Calculated properties

Calculations on SnB2O3Br2 in P31m with r2SCAN+rVV10 yield a computed band gap of 0.68 eV.
With vdW-DF, we obtain for NiInCu2 in I-4m2 (remark: doubtful: it relaxed to a cell whose proportions differ from the given one's by over 8%) a computed band gap of 0.00 eV.
Calculations on AgCuGa₂Te₃S in Cm (biaxially strained by +1.5% in the (001) plane) with HISS yield a computed band gap of 0.89 eV.
Calculations on YLaMg in I4mm (shear strain of +3.38% between the [110] and [001] directions) with r2SCAN+SOC yield a computed band gap of 0.00 eV.
With r2SCAN0+SOC, we obtain for Zn$_{4}$SSe$_{2}$Te in I$\bar{4}$2m a computed band gap of 3.25 eV.
Calculations on Rh$_{2}$LaSi$_{2}$N in I4/mmm with HISS yield a computed band gap of 0.00 eV.
Calculations on HfTa2W3C6 in P4mm (on the lattice of HfTa2Nb3C6) with HSE03+SOC yield a computed band gap of 0.00 eV.
With LAK, we obtain for ZrTiSi4 in Amm2 a computed band gap of 0.00 eV.